Ga$_{3}$B$_{4}$P$_{7}$ (I-4m2, tetragonal) by PET-OMat-S (machine-learned potential) → formation enthalpy -0.21 eV atom⁻¹
MgCd4S3Se2 (R3m) by HSE06 → formation enthalpy -0.92 eV atom⁻¹
Mg$_{6}$Ca$_{3}$SbP$_{2}$As$_{3}$ (P31m, trigonal) by LDA (remark: doubtful: it includes the strain energy of another functional's geometry) → formation enthalpy -0.95 eV atom⁻¹
Sn$_{2}$In$_{2}$Ag (I4mm, tetragonal) by PBEsol → formation enthalpy 0.00 eV atom⁻¹
RuH (Fm-3m, cubic) by vdW-DF3-opt2 (remark: doubtful: it includes the strain energy of another functional's geometry) → formation enthalpy 0.13 eV atom⁻¹
Cu$_{5}$Ni$_{2}$Co (R3m, rhombohedral) by r2SCAN+rVV10 (remark: doubtful: it includes the strain energy of another functional's geometry) → formation enthalpy 0.03 eV atom⁻¹
Ir$_{5}$NbTa$_{4}$ (P4/mmm, tetragonal) by HSE06 (remark: doubtful: it includes the strain energy of another functional's geometry) → formation enthalpy -0.71 eV atom⁻¹
SnGe$_{5}$Se$_{3}$TeS$_{2}$ (Cm, monoclinic) by PET-OMat-S (machine-learned potential) → formation enthalpy -0.23 eV atom⁻¹
NbTi$_{4}$Zr$_{2}$N$_{7}$ (R-3m, rhombohedral) by PET-OMAD-S (machine-learned potential) → formation enthalpy -1.83 eV atom⁻¹
Zr$_{7}$HfTi (P-6m2, hexagonal) by HSE06 → formation enthalpy 0.02 eV atom⁻¹
SnSbTe$_{3}$ (P2$_{1}$/m, monoclinic) by rVV10 → formation enthalpy -0.15 eV atom⁻¹
NbCoSi (P-62m) by r2SCAN → formation enthalpy -0.59 eV atom⁻¹